Compound	Symmetry	Case	Method	Remark	Magnetic moment [μB per atom]
Mn2Ge	P63/mmc	-	WC	-	1.31
WCo3	P-6m2	-	MVS	-	1.20
MnFe5Pd2	Pmmm	+2% biaxial strain in the (001) plane	GGA-PBEsol	-	2.22
HfFeCoIn	F-43m	on the lattice of TiFeCoIn	r²SCAN	doubtful	0.00
Ag2CrO3	Pnna	-	PBE+U	-	0.35
TmZnSn	P63/mmc	on the lattice of TmZnAl	GGA-PBEsol	-	0.42
FePt4Zn	P4/mmm	-	HSE	-	0.68
CoMn	P-3m1	-	DFT-LDA	-	1.52
C2H4N2NiO4	P21/c	-	PBEsol+SOC	not the ground state	0.15
HfVW2O10	Cm	-	GGA-PBEsol	-	0.04
ZrMnPt2	Pmmm	-	r2SCAN-L	not the ground state	0.00
CrCu4	I4/m	-	DFT-LDA	-	0.65